Simulation summary

| compound | system | functional | remark | ΔE<sub>bulk</sub> of the parent phase relative to the m-phase (P21/c) [meV per cation] |
|---|---|---|---|---|
| Pmn21-HfO<sub>2</sub> (polar orthorhombic) as a freestanding (011) slab 8 cation layers thick | orientation given for a 3.4 × 5.1 × 3.8 Å bulk cell, uncapped, face labels follow the film's initial, as-cut polarization | LDA on r2SCAN+rVV10 geometries | not checked against measurements | 101.0 |
| a free-standing (001) film of 6 cation layers cut from polar orthorhombic (Pca21) ZrO2 | polar axis c, with 2 × (O replaced by NH) on each face per 27 Å² cell, faces named by its polarization as cut | one-shot HSE06 on r2SCAN+rVV10 orbitals and geometries | not checked against measurements | 62.4 |
| t-Hf<sub>0.5</sub>Zr<sub>0.5</sub>O<sub>2</sub> (110) slab in vacuum (P42/nmc, 8 cation layers) | indexing cell 3.6 × 3.6 × 5.2 Å, alternate-plane Hf/Zr order, substitution per face: 2 × (2 F for one O) per 26 Å² | r2SCAN on r2SCAN+rVV10 geometries | not checked against measurements | 114.1 |